{"formula": "Li4OCl2", "sg": "I4/mmm", "xc": "vdW-DF3-opt2", "atomic volume [Å³/atom]": 13}
{"formula": "ThIrSi3", "sg": "I4mm", "xc": "hybrid DFT (HSE06)", "electronic density of states near the Fermi level (within about 0.4 eV) [states/eV per atom]": 0.300}
{"formula": "Cu3Au-type MgPt3", "xc": "DFT-PBEsol", "Poisson's ratio (Voigt–Reuss–Hill average)": 0.305, "aggregate compressional wave velocity V_P [km/s]": 4.478, "polycrystalline transverse sound velocity [km/s]": 2.371, "Debye temperature from elastic wave velocities [K]": 320.4}
{"formula": "Mg5Pd4Ni", "sg": "P4/mmm", "case": "(110) surface, 8.5 Å film", "xc": "HISS", "remark": "doubtful: it includes the strain energy of another functional's geometry", "specific surface energy [J m-2]": 1.2}
{"formula": "MgZr6N", "sg": "P-1", "case": "Nb substituting for Zr (14-fold site), 1 in 18", "xc": "DFT-PBEsol", "electronic density of states near the Fermi level (within about 0.4 eV) [states/eV per atom]": 0.974}
{"formula": "Ta5Rh4Pt(101) slab", "sg": "P4/mmm", "case": "11.2 Å film", "xc": "DFT (r2SCAN)", "work function φ [eV]": 4.1}
{"formula": "ordered In0.5Ga0.5P(110) slab", "sg": "Pmc2_1", "case": "10.3 Å film", "xc": "DFT (r2SCAN)", "electron affinity (EA) [eV]": 3.7}
{"formula": "Cd3Zn3S4Se2", "sg": "P-4m2", "case": "neutral missing zinc atom (next to 2 S and 2 Se), 24-atom cell", "xc": "HSEsol", "remark": "doubtful: the moment doesn't fit the electron count, so bands are partly filled on this k-mesh", "theoretical maximum gap around the Fermi energy [eV]": 1.358, "theoretical energy gap between occupied and unoccupied states [eV]": 0.000, "net spin magnetisation per cell [Bohr magnetons]": 1.5, "max. atomic spin moment m_s [Bohr magnetons]": 0.392}
{"formula": "Ni2HfGe2", "sg": "P4/nmm", "case": "(100) surface, 7.5 Å film", "xc": "hybrid DFT (HSE06)", "remark": "doubtful: it includes the strain energy of another functional's geometry", "specific surface energy [J m-2]": 1.7}
{"formula": "Pd3In", "sg": "Pm-3m", "case": "substitutional copper on the indium site, 25% Cu", "xc": "vdW-DF-C09", "electronic density of states near the Fermi level (within about 0.4 eV) [states/eV per atom]": 0.863}
{"formula": "SnGe13", "sg": "P1", "case": "neutral Sn interstitial, 28-atom cell, Sn-rich", "xc": "DFT (LDA)", "remark": "doubtful: it includes the strain energy of another functional's geometry", "formation enthalpy [eV]": 3.2}
{"formula": "Y2CBr2", "sg": "R-3m", "case": "atomically thin sheet, 2 layers", "xc": "r²SCAN+D3(BJ)", "valence band maximum below the vacuum level [eV]": 5.9}
{"formula": "Ga2I3", "sg": "P21/c", "case": "(100) surface, 12.8 Å film", "xc": "BEEF-vdW", "electron affinity (EA) [eV]": 3.7}
{"formula": "Ca3Mg4(101) slab", "sg": "I4/mmm", "case": "7.4 Å film", "xc": "DFT-PBEsol", "specific surface energy [J m-2]": 0.7}
{"formula": "Ca3Ag2Zn", "sg": "Cmmm", "case": "(100) surface, 10.2 Å film", "xc": "PET-OMat-S (machine-learned potential)", "specific surface energy [J m-2]": 0.5}
{"formula": "LaYBC2", "sg": "I4mm", "case": "neutral missing lanthanum atom, 25-atom cell", "xc": "hybrid DFT (HSE06)", "electronic density of states near the Fermi level (within about 0.4 eV) [states/eV per atom]": 0.187}
{"formula": "LuScTaNbO8", "sg": "P2", "xc": "DFT (r2SCAN)", "atomic volume [Å³/atom]": 12}
{"formula": "PdAu2(11-20) slab", "sg": "R-3m", "case": "8.5 Å film", "xc": "PET-MAD-S 1.6 (machine-learned potential)", "specific surface energy [J m-2]": 1.3}
{"formula": "UReB4(010) slab", "sg": "Cmmm", "case": "4.6 Å film", "xc": "PET-OMat-S (machine-learned potential)", "specific surface energy [J m-2]": 2.5}
{"formula": "Hf3Ta2S5Se5", "sg": "P3m1", "case": "substitutional iodine on the sulfur site (site 1 of 5), 1 in 15", "xc": "r²SCAN+D3(BJ)", "a-axis lattice constant [Å]": 3.608, "unit-cell parameter c [Å]": 30.54, "average of the 3 shortest interatomic distances from the doping site [Å]": 2.975, "per-atom volume change ΔV/V_0 [%]": 2.102}
{"formula": "CdSnO2", "sg": "P1", "case": "neutral missing tin atom (site 1 of 3), 24-atom cell", "xc": "LAK", "net spin magnetisation per cell [Bohr magnetons]": 0.002, "max. atomic spin moment m_s [Bohr magnetons]": 0.000}
{"formula": "Ra2LaOsO6(110) slab", "sg": "Fm-3m", "case": "12.2 Å film", "xc": "DFT-PBEsol", "remark": "not the ground state; doubtful", "work function φ [eV]": 2.8}
{"formula": "Tb2BiO2", "sg": "I4/mmm", "xc": "PET-OMat-S (machine-learned potential)", "atomic volume [Å³/atom]": 21}
{"formula": "FrCdI3(001) slab", "sg": "C2/m", "case": "12.2 Å film", "xc": "r²SCAN+D3(BJ)-ATM", "specific surface energy [J m-2]": 0.1}